Simulation summary

amorphous InGaZnO4, O atom (bonded to 2 In and 1 Ga; 2.76 Å from the defect) at interstitial H (charge -1; as H on metal; nearest metals Zn at 1.7 Å, Ga at 1.9 Å, In at 3.0 Å, In at 3.3 Å and Zn at 3.4 Å) by DFT (r2SCAN) (remark: not checked against measurements; a learned potential made the glass; usually not the lowest form at this charge; without the cell's charged background, about 0.2 eV higher per unit of positive charge; with the core hole its sign may differ) => initial-state O 1s core-level binding energy shift relative to the O average in the defect-free film -0.26 eV, initial-state ΔBE(O 1s) vs. the same atom without the defect -0.16 eV